Computed values

| compound | system | theory | remark | mass-weighted atomic displacement between the relaxed +1 and 0 charge states [amu^½ Å] | largest atomic displacement between the +1 and 0 charge states [Å] |
|---|---|---|---|---|---|
| Si | defect pair of a boron substitutional and a tellurium substitutional, net spin moment: 0 μB for charge +1, 1 μB for charge 0 | DD-r²SCAN | depends on the cell's size | 0.39 | 0.03 |